Calculated properties

[DD-RSH-CAM] AuTaO3 [R-3c]: calculated E_gap = 2.64 eV
[rVV10] TiWCAs [P-6m2]: enthalpy of formation = -0.39 eV per atom